compound & space group & system & theory & remark & result \\
\hline
diamond cubic Si & Fd-3m & Ga on Si's site next to interstitial C, net spin 0 μB at charge +1 and 1 μB at charge 0, in a metastable form at charge +1 & HISS & one charge would lose its carrier to a band & mass-weighted displacement ΔQ between the charge states (+1/0) 0.83 amu^½ Å; largest displacement of an atom between the charge states (+1/0) 0.07 Å \\
m-HfO$_2$ & - & $\mathrm{H_{i}}$–$\mathrm{N_{O}}$, O site surrounded by 3 Hf atoms averaging 2.08 Å away, m$_{tot}$(q = +3) = 1 μB, m$_{tot}$(q = +2) = 0 μB, q = +2 not in its ground-state configuration & HSE06 & one charge is never the lowest (negative U); it has rearranged away from the named sites; the pair isn't bound at some charges & mass-weighted displacement ΔQ between the charge states (+3/+2) 4.80 amu^½ Å; largest displacement of an atom between the charge states (+3/+2) 0.45 Å \\
4H-SiC & P6$_3$mc, no. 186 & $\mathrm{Va_{Si}}$–$\mathrm{F_{C}}$, at the h site of C and the k site of Si, spin moment 1 μB in charge state 0 and 0 μB in charge state -1 & DD-r2SCAN & - & mass-weighted displacement ΔQ between the charge states (0/-1) 0.76 amu^½ Å; largest displacement of an atom between the charge states (0/-1) 0.07 Å \\
wurtzite GaN & P6$_3$mc, no. 186 & $\mathrm{Va_{N}}$, total magnetic moment 1 μB for q = +2 and 0 μB for q = +1 & r²SCAN & one charge is never the lowest (negative U); one charge would lose its carrier to a band & mass-weighted displacement ΔQ between the charge states (+2/+1) 3.35 amu^½ Å; largest displacement of an atom between the charge states (+2/+1) 0.21 Å \\